Calculations on manganese substituting for gallium (Mn_Ga) in GaN (charge +1, spin 3/2, about Cs symmetry, nucleus: Mn with 4 N at 1.87 to 1.91 Å, part of the defect and with the most spin) with r²SCAN on HSE06 geometries (remark: transition-metal guests' couplings missed their lab check; the orbital term is left out, and may be large) yield a ⁵⁵Mn Fermi contact parameter of -67.2 MHz and an A_aniso(⁵⁵Mn) (A∥ = A_iso + 2A_aniso) of -26.1 MHz.